At the rev-vdW-DF2 level, an ordered monolayer of the silanetriol C8H20O3Si (O-H* + R-Si(OH)3 → O-Si(OH)2R* + H2O, R = octyl) on hydroxylated wurtzite ZnO(0001), with 5.6 bridging OH per nm² (3.7 molecules per nm², 2 per cell) (remark: this kind of calculation missed its lab check; the polar slab has an unscreened field; the silanes aren't cross-linked; protons moved, so the layer isn't quite the equation's product; includes a rearrangement of the surface) shows a monolayer height, measured from the uncoated surface's highest atom to the molecules' highest atom with H omitted of 9.2 Å.
According to rev-vdW-DF2, a 4-atom Ni cluster on hydroxylated monoclinic HfO2(-111), with 2.3 terminal OH and 2.3 bridging OH per nm² (lowest form found, unreacted with the surface) (remark: the same calculation in r2SCAN+rVV10 missed its lab check; rests on an intact structure that is metastable against reacting with the surface) has an energy required to detach a single atom from the cluster onto the bare surface as an isolated adatom of 0.89 eV.
At the DFT (r2SCAN) level, interstitial O near the a-HfO$_{2}$/a-InGaZnO$_{4}$ interface (0.8 Å into the amorphous InGaZnO4 from interface 2, bonded to 1 Hf + 1 In + 1 O at charge +1, bonded to 1 Ga + 2 Hf at charge -2) (remark: one site in one model; one charge is only metastable; the glass itself may hold the carrier; includes a wider rearrangement of the stack; not converged with the cell's size; the same calculation in HSE06 missed its lab check) shows an ε(0/-2) − E$_{VBM}$, a-InGaZnO$_{4}$ of 1.72 eV.
According to DD-PBE0 on HSE06 geometries, Zn on La's site in hexagonal La2O3 in P-3m1 (charge +2, spin 3/2, about C3v symmetry, nucleus: La with 7 O at 2.30 to 2.70 Å, 2.7 Å from the atom with the most spin, mean of 3 alike) (remark: a lower, rearranged state exists; the ground state is unsure; the isotropic part lacks core polarization) has an isotropic HFCC for lanthanum-139 of -4.43 MHz and an anisotropic HF constant b of ¹³⁹La (defined by A∥ = a + 2b) of 9.51 MHz.
At the HSE06 on r²SCAN+rVV10 geometries level, antipolar o-HfO$_{2}$ (Pbca) with 6.25% Er cation substitution compensated by 1.56% vacancies on the O sublattice (clamped to the polar phase's (001) plane at -2% biaxial strain, in its own lowest orientation, one quasi-random Hf30Er2O63 cell) (remark: not checked against measurements; 4f levels left out) shows a HOMO energy relative to the polar Pca2_1 film, anion-aligned of -0.17 eV and a conduction band minimum relative to that of the polar Pca21 film (aligned at the anions) of 0.37 eV.
At the hybrid DFT (HSE06) level, S on Si's site next to interstitial F in diamond cubic Si in Fd-3m (charge 0, spin 1/2, about Cs symmetry, nucleus: Si with 4 Si at 2.36 to 2.37 Å, 8.06 Å from the atom with the most spin) (remark: probably depends on the cell's size; sensitive to the k-mesh; the isotropic part lacks core polarization) shows a ²⁹Si principal hyperfine coupling constant (smallest in magnitude) of -19.5 MHz, a median-magnitude eigenvalue of A(²⁹Si) of -19.6 MHz and a largest-magnitude principal value of the ²⁹Si hyperfine tensor of -20.4 MHz.
According to LAK on r²SCAN+rVV10 geometries, ruthenium-doped 2H-WSe$_{2}$ (P63/mmc) at a doping level of 6.7×10²⁰ atoms/cm³ (4.17% W-site substitution) (bulk layered crystal, periodic array of neutral dopants, at the undoped r2SCAN+rVV10 lattice, site symmetry mm2, no spin-orbit coupling) (remark: not checked against measurements; another form is close in energy, and other methods may prefer it) has a folding-corrected conduction band slope dE/dk relative to the undoped band's, at the energy one electron per dopant would fill up to of 1.02, a conduction-band unfolding weight at the nominal Fermi energy for one electron per impurity of 60 %, a Ru contribution to the conduction band at the energy reached by filling it with one electron per dopant of 3.5 % and a projected weight of the undoped conduction band on the atom to be replaced, at the level one electron per dopant would reach of 3.2 %.
At the r²SCAN+rVV10 on rev-vdW-DF2 geometries level, an ordered monolayer of the sulfonic acid C6H6O3S (R-SO3H → RSO3* + H*, R = phenyl, H* on a surface anion) on adsorbate-free RuO$_{2}$(110) (remark: not checked against measurements; r2SCAN+rVV10's magnetism here may be an artefact; a small difference, which magnifies errors; at one density or more, not every molecule is bonded to the surface; at one density or more, without spin, though the layer may be magnetic) shows a differential reaction energy per molecule from 3.40 to 5.10 molecules/nm² (negative = favorable) of 0.4 eV.
According to LAK ΔSCF on r²SCAN geometries, a Zn atom (with a share of the trapped electrons; neighbours O at 1.95 and 2.10 Å; nearest metal Zn at 2.48 Å; 1.43 Å from the defect) at an O vacancy (charge 0; the missing O was bonded to 1 Ga and 3 Zn; nearest metals Zn at 1.4 Å, Zn at 1.8 Å, Zn at 2.1 Å, Ga at 2.2 Å and Ga at 3.5 Å) in amorphous gallium-zinc oxide (1:1 Ga:Zn) (remark: not checked against measurements; a learned potential made the glass) has a Zn 2p core-level binding energy shift relative to the Zn average in the defect-free film of 0.10 eV.
At the ωB97M-V/SMD//B3LYP-D4 level, the aqueous cleavage of the Si-Si bond of SiF3-SiH2PH2 (a cluster model of phosphorus-doped silicon) by OH⁻ (3 further explicit waters, etchant at 1 mol/L, associative path) (remark: this method missed its lab check; no saddle was found, so a constrained structure stands in for it) shows a G(TS1) − G(separated reactants) for Si–O bond formation with H transfer at 25 °C of 39.3 kJ/mol.
At the DFT (r2SCAN) level, an extra Hf atom in amorphous Ta40W35Si25 (relaxed from the largest voids, mean over sites) (remark: a learned potential made the glass) shows a QTAIM charge of Hf at the equilibrium position of 1.06 e, an atomic volume of Hf at its relaxed site from Bader analysis of 14.1 Å3, a magnetic moment on Hf at its relaxed site of 0 μ_B and an equilibrium distance between Hf and the closest atom of 2.54 Å.
According to RPBE//rev-vdW-DF2, the reaction Ni(CH2CHCH2)2* → Ni(CH2CHCH2)* + CH2CHCH2* on Ni-terminated δ-Ni2Si(100) (axes b < a < c) precovered with 6.7 CH3 per nm² (1.05 nm² cell) (remark: the layer rearranges into a higher form than its reference, and a lower one may exist; DFT didn't follow the whole path; the reactant is unbound in this method, so this means little) has a reaction barrier measured from the adsorbed reactant of 2.78 eV.
At the DFT (r2SCAN) level, the complex formed by Te substituting for Sb and antisite Ga on the Sb sublattice in gallium antimonide (GaSb) (in its lowest form at each charge) (remark: not checked against measurements) shows a defect relaxation volume in charge state -1 at E$_{F}$ = E$_{VBM}$ of -5.6 Å3, an Ω$_{rel}$ for q = -1 with E$_{F}$ at the conduction-band minimum of -28.2 Å3, a min. slope of formation energy vs. (001) biaxial tensile strain across orientational variants of the defect, q = -1, E$_{F}$ = VBM of 20 meV/%, a maximum dE_f/dε over defect orientations for biaxial tensile strain in the (001) plane, q = -1, E$_{F}$ at the VBM of 25 meV/%, a strain derivative of the defect formation energy for uniaxial stress along [110] (tensile strain positive), charge state -1, E$_{F}$ at the VBM, minimum over defect orientations of 8 meV/% and a maximum strain derivative of the defect formation energy over orientations, uniaxial tension along [110], charge state -1, Fermi level at the VBM of 12 meV/%.
At the DD-r²SCAN level, the complex formed by Sn substituting for Ga and O substituting for As in gallium arsenide (GaAs) (in its lowest form at each charge) shows a relaxation volume ΔV$_{rel}$ of the 0 charge state of -10.6 Å3, a biaxial strain coefficient of the formation energy, (001) plane, tensile strain positive, charge state q = 0 of 57 meV/%, a minimum ∂E$_{form}$/∂ε over orientations, uniaxial tension along [110] with lateral relaxation, charge state 0 of -25 meV/% and a highest slope of formation energy vs. tensile strain among defect orientations, uniaxial stress along [110], charge 0 of 81 meV/%.
According to RPBE, Mg diffusion along the Σ17 (410)[001] symmetric tilt grain boundary in fcc Cu (remark: the same calculation in r2SCAN missed its lab check) has an activation energy for diffusion along [1-40] (including any defect formation energy) of 1.91 eV.
According to r²SCAN+rVV10, a polar Pca2_1 HfO$_{2}$(001) slab between the Ti faces of two TiN(111) electrodes shorted together (8 cation planes thick, rock-salt TiN strained to fit the film, abrupt single-domain model, polarization counted from cubic fluorite, with 1/2 O added and 1/2 H added for each outermost cation at its top interface, polarized away from the top interface, planes counted from the interface that the polarization points away from) (remark: not checked against measurements) has an electronic density of states D(E$_{F}$) in cation layer 1 of 0.047 per eV per cation, an electronic density of states D(E$_{F}$) in cation layer 2 of 0.0034 per eV per cation, an electronic density of states D(E$_{F}$) in cation layer 3 of 0.00030 per eV per cation, an electronic density of states D(E$_{F}$) in cation layer 4 of 3.8e-05 per eV per cation, an electronic density of states D(E$_{F}$) in cation layer 5 of 0.00012 per eV per cation and an electronic density of states D(E$_{F}$) in cation layer 6 of 0.0015 per eV per cation.
According to binary-encounter-Bethe (BEB) theory on Hartree-Fock orbitals with an ωB97M-V threshold, gaseous AlMe2(iPr-amd) (name: (N,N'-diisopropylacetamidinato)dimethylaluminium) (remark: this method missed its lab check) has a total electron ionization (EI) cross-section maximum of 32.6 Å².
At the rev-vdW-DF2 level, the band of the up-and-down vibration of H bonded to three Ir (mixed with the in-plane vibration of H bonded to three Ir; one mode per cell) at the reacting site before the step SiH3* → SiH2* + H* (earlier: SiH4 dissociates at its bond to H) on Ir(111) with no preadsorbed species (1.0 nm² cell) (remark: not checked against measurements; one H had left the Si atom beforehand, which the equation doesn't show) shows an absolute IR intensity A per cell (E-field perpendicular to the surface) of 0.5 km/mol.
At the r²SCAN on HSE06 geometries level, the complex formed by N substituting for C and antisite C on the Si sublattice in 3C-SiC (3C polytype, charge 0, spin 1/2, about C3v symmetry, nucleus: C with 4 Si at 1.87 to 1.89 Å, 3.55 Å from the atom with the most spin, mean of 3 alike) (remark: in a test radical the isotropic part was over 25% off the all-electron value) shows a ¹³C Fermi contact term a of 9.59 MHz and a ¹³C anisotropic hyperfine parameter b (A∥ = a + 2b) of 0.20 MHz.
At the DFT (r2SCAN) level, an In atom (bonded to 5 O; 3.99 Å from the defect) (the lower in shift of 2 such) at an O vacancy with one H 2.2 Å away (charge -1; as H on metal; the missing O was bonded to 1 In, 1 Ga and 2 Zn; the metals nearest to the vacant site are Zn at 1.4 Å, Ga at 1.5 Å, Zn at 2.0 Å, In at 2.4 Å and Zn at 3.4 Å) in amorphous In-Ga-Zn oxide (In:Ga:Zn = 4:2:3) (remark: not checked against measurements; a learned potential made the glass; it may ionize in a larger cell; metals trap two of the electrons, and in HSE06 such forms are almost never as stable as charge +1; without the cell's charged background, about 0.2 eV higher per unit of positive charge; with the core hole its sign may differ) shows an initial-state In 1s core-level shift (CLS) from the mean In binding energy in the defect-free film of -0.32 eV and an initial-state In 1s core-level shift (CLS) from the same atom's binding energy in the pristine structure of -0.20 eV.
At the ωB97M-V/C-PCM//B3LYP-D4 level, HO$_{2}$⁻-mediated Ge–Ge bond oxidation of the Ge model cluster Ge(GeH$_{3}$)(OH)F–GeH$_{3}$ in water (3 further explicit waters, etchant at 1 mol/L, multistep oxidation) (remark: this method missed its lab check; probably too high, as this functional overestimates saddles with a long O-O bond) shows a G(TS2) − G(separated reactants) at 25 °C (TS2: Ge–O formation, Ge–Ge and O–O cleavage) of 48.4 kJ/mol.
According to ωB97X-D3(BJ), an intermediate of the gas-phase ligand exchange Ir(cod)Cp + AlH3 → IrH(cod) + AlH2Cp (singlet, with both the old and the new bonds; cod: 1,5-cyclooctadiene) has an Ir–C distance (bond broken in the reaction) of 2.28 Å, an Ir-C Mayer bond order (bond broken by the reaction) of 1.02, an Al–H distance (bond broken in the reaction) of 1.85 Å, an Al-H Mayer bond order (bond broken by the reaction) of 0.38, a separation of the iridium and hydrogen atoms between which the reaction forms a bond of 1.68 Å and an Ir–H Mayer BO (bond made in the reaction) of 0.56.
According to transition-state theory on r²SCAN+rVV10, the etch step (*NH)2(*O)Si(OH) + HCl(g) → (*NH)2SiCl(OH) + *OH (HCl breaking the Si-O back bond) on amorphous Si$_{2}$N$_{2}$O with surface concentrations [NH$_{2}$] = 1.7 nm⁻², [OH] = 3.4 nm⁻² and [NH] = 3.4 nm⁻² (at the Si that starts bonded to O at 1.62, O at 1.66, N at 1.70 and N at 1.73 Å, whose 1.66 Å bond breaks, 1.18 nm² cell) (remark: this method missed its lab check on barriers; a higher saddle may lie on the way; a proton is already shared or passed in the adsorbed state; its edge-sharing tetrahedra may be unusually reactive; one patch of a glass that a learned potential made; one site of one small amorphous model; the saddle covers only a later part of the step; the surface is metastable, as it has a lower form) has a log₁₀ of the surface reaction rate constant k (s⁻¹) from the adsorbed state at 25 °C of -17.7, a log₁₀ of the surface reaction rate constant k (s⁻¹) from the adsorbed state at 250 °C of -4.5 and a log₁₀ of the surface reaction rate constant k (s⁻¹) from the adsorbed state at 600 °C of 2.6.
According to PBEsol on rescaled r²SCAN geometries, the bound vacancy–nitrogen pair in hexagonal Re in P6$_{3}$/mmc (N next to 5 Re) (remark: not checked against measurements) has an E$_{b}$ of interstitial N to the vacancy (no ZPE, E$_{b}$ > 0 for attraction) of 1.01 eV and a zero-point-corrected vacancy binding energy E$_{bind}$ of interstitial N (ZPE from r2SCAN, positive when binding is favorable) of 1.01 eV.
According to HSE06 on r²SCAN geometries, an O atom (bonded to 3 In; 2.82 Å from the defect) at two interstitial H from a split H2 (charge 0; as one H on metal and a hydroxyl; the metals nearest to either H are In at 1.8 Å, Zn at 2.3 Å, In at 2.6 Å, In at 2.8 Å and In at 3.2 Å) in amorphous In-Zn oxide (In:Zn = 5:1) (remark: such values missed their lab check; a learned potential made the glass) has a ¹⁷O NMR quadrupolar coupling parameter C_Q of 5.03 MHz.
According to RPBE ΔSCF on r²SCAN+rVV10 geometries, a surface Ni atom (bonded to 4 Si, and to 2 C of the adsorbate; 0.1 Å above the adsorbate-free surface's top heavy atom) beside intact adsorbed RuCp2 on clean NiSi(010) surface (indexed in Pnma with b as the shortest axis) (coverage 0.89 per nm²) (remark: its lab check passed, but had no case like this; the thin slab distorts; the surface is metastable, as it has a lower form; partly dissociated, with a bond stretched by over 18%; its calibration, in a metal, may not carry over) has a BE(Ni 2p3/2) relative to the Fermi edge with single-line experimental calibration of 852.96 eV.
At the optB88-vdW on rev-vdW-DF2 geometries level, an ordered monolayer of the amine C18H39N (R-NH2 → RNH2*, R = octadecyl) on bare NiAl(110) (3.46 molecules per nm², 2 per cell) (remark: not checked against measurements; noisy by about 0.05 eV) shows a work function of the unfunctionalized surface of 4.90 eV.
At the r²SCAN+rVV10 level, the etch step (*O)Si(CH3)3 + HF(g) + H2O(g) → *OH + H2O(g) + SiF(CH3)3(g) (HF breaking the last Si-O back bond, with H2O as the proton's relay) on (101) surface of α-cristobalite SiO$_{2}$ bearing 2.4 trimethylsiloxy and 2.4 OH groups per nm² (1.63 nm² cell) shows a change in zero-point energy from the adsorbed state to the transition state of -0.01 eV, a ZPE(TS) − ZPE(separated reactants) of 0.18 eV, a ZPE correction to the co-adsorption energy of the two molecules in the pre-reaction state of 0.19 eV and a ZPE(separated products) − ZPE(separated reactants) of 0.02 eV.
At the PBE0-D3(BJ)//ωB97X-D3(BJ) level, the initial complex formed between CoCl$_{2}$ and CH$_{3}$OH in the gas phase before protolytic cleavage to Co(CH$_{3}$O)Cl and HCl (quartet) (remark: not checked against measurements) shows a relative enthalpy at 298 K (vs. separated reactants) of -87.8 kJ/mol.
According to LAK on r²SCAN geometries, an O atom (bonded to 2 In and 1 Ga; 3.45 Å from the defect) at interstitial H (charge +1; as a hydroxyl; nearest metals Zn at 2.5 Å, Ga at 2.6 Å, In at 2.6 Å, In at 2.7 Å and In at 2.7 Å) in amorphous In-Ga-Zn oxide (In:Ga:Zn = 2:3:1) (remark: such values missed their lab check; a learned potential made the glass) has a ¹⁷O NMR quadrupolar coupling parameter C_Q of 4.83 MHz.
At the ωB97M-V//ωB97X-D3(BJ) level, the reactant complex of the gas-phase ligand exchange Ni(tmeda)Cl2 + AlI3 → Ni(tmeda)ClI + AlClI2 (triplet; tmeda: tetramethylethylenediamine) (remark: not checked against measurements) shows a relative enthalpy at 298 K (vs. separated reactants) of -123.0 kJ/mol.
At the optB86b-vdW on r²SCAN geometries level, vacancy-mediated Ca diffusion in cubic OsAl intermetallic in Pm-3m (on Os's site, paired with a vacancy of Os) (remark: the same calculation in r2SCAN missed its lab check; an upper bound) shows a Q at fixed vacancy concentration of 2.41 eV.